MgCoRu$_2$C (magnesium cobalt ruthenium carbide) [P4/mmm, no. 123] / r2SCAN / d$_{NN}$(Co–C): 1.90 Å / d$_{NN}$(Ru–C): 2.02 Å / d$_{NN}$(Mg–Ru): 2.77 Å
RhCuSn4 [I41/amd] / r2SCAN / avg. Bader vol. (Rh): 20.9 Å^3 / avg. Bader vol. (Cu): 15.7 Å^3 / avg. Bader vol. (Sn): 23.1 Å^3
C$_{10}$H$_7$CuN$_7$O [P$\bar{1}$, no. 2] / HSE06 / largest absolute integrated magnetization in any Cu atomic sphere: 0.77 Bohr magnetons
intermetallic Pd$_3$PtGa$_4$ [R3, no. 146] / r2SCAN / shear modulus: 60.4 GPa / Young's modulus (Y): 161 GPa / transverse contraction ratio: 0.33 / density: 11.1 g/cm³ / bulk modulus: 157 GPa / elastic anisotropy (universal index): 0.01
Sn$_2$SF$_2$ [C2/m, no. 12] / r²SCAN+rVV10 / cell volume per atom: 20.1 Å3/atom
PdTe2O5 [C2/c] / r²SCAN+rVV10 / d$_{NN}$(Te–O): 1.88 Å / d$_{NN}$(Pd–O): 2.04 Å
Mn5FeRh6 [Immm] / r2SCAN / electric field gradient V$_{zz}$ at Fe: -0.94 ×10²¹ V/m² / η of the EFG at Fe: 0.57
intermetallic NbCoIr$_2$ [Cmcm, no. 63] / r2SCAN / enthalpy of formation: -0.48 eV per atom
intermetallic LaHf$_2$Sn [Cmcm, no. 63] / r2SCAN / per-atom electron population of the occupied La(5d) states: 2.1 / occupied La 5d band centre relative to E$_F$: -1.33 eV / per-atom electron population of the occupied La(4f) states: 0.1 / occupied La 4f band centre relative to E$_F$: -1.07 eV / per-atom electron population of the occupied Hf(5d) states: 2.9 / occupied Hf 5d band centre relative to E$_F$: -1.45 eV
Ca$_3$P$_2$ (calcium phosphide) [P$\bar{3}$m1, no. 164] / r²SCAN+rVV10 shifted to the HSE06 gap / calculated onset energy in excess of the band gap E$_g$: 0.71 eV / energy at which direct absorption first reaches 10 per micrometre: 2.73 eV / α at 589 nm (direct transitions only): 0.00 per μm / ideal solar conversion efficiency of a 0.5 micron thick PV cell without phonon-assisted absorption: 6.7 %
Y$_7$P$_3$ (yttrium phosphide) [P6$_3$mc, no. 186] / r²SCAN+rVV10 / saturation magnetisation μ_0M_s: 0.051 T / spin polarization P at the Fermi energy: -31 %
Sr$_3$Ta$_2$O$_8$ (strontium tantalum oxide) [R$\bar{3}$m, no. 166] / r2SCAN / energy above the hull (EAH): 95 meV/atom / cohesive energy (E$_{coh}$): 6.60 eV per atom / density: 6.11 g/cm³ / energy of formation including the spin-orbit interaction: -3.213 eV per atom
Ca$_2$Ir$_2$Ge$_2$C [C2/m, no. 12] / r2SCAN / mean net atomic charge of Ca from Bader analysis: 1.41 e / mean net atomic charge of Ir from Bader analysis: -0.73 e / mean net atomic charge of Ge from Bader analysis: -0.24 e / mean net atomic charge of C from Bader analysis: -0.88 e
Y$_4$Ga$_2$N (yttrium gallium nitride) [I4/mmm, no. 139] / r2SCAN / reflectivity at 450 nm: 40 % / reflectivity at 550 nm: 44 % / reflectivity at 633 nm: 47 % / reflectivity at 650 nm: 50 %
CsBeAsO$_4$ [Pna2$_1$, no. 33] / r2SCAN / m*$_h$,a: 2.7 m_e / hole effective mass along the b axis: 4.5 m_e / hole mass parallel to the c-axis: 19 m_e
monoclinic K3ZnB5O10 [P2_1/c, monoclinic] / r2SCAN / electron effective mass m*: 0.58 m_e